Simulation summary

Calculations on Be4Te3S (P-43m) with rSCAN yield an energy of mixing from BeTe and BeS in the F-43m structure of 73.33 meV/atom.